- AsCu<sub>3</sub>Se<sub>4</sub> in P-43m: vdW-DF-C09 V/N 21.7 A^3/atom
- mu-Co<sub>7</sub>Mo<sub>6</sub>, uniaxial strain ∥ [0001]: +2.4%, transverse dimensions constant: DFT-r2SCAN calculated VBM–CBM gap 0.00 eV
- Hf6Al2O in P-3m1: DFT-HSE06 calculated VBM–CBM gap 0.00 eV
- Na2Sc2As2O in I4/mmm, +1.2% uniaxial strain along [001]: DFT-r2SCAN average strain perpendicular to the loading direction -0.091 %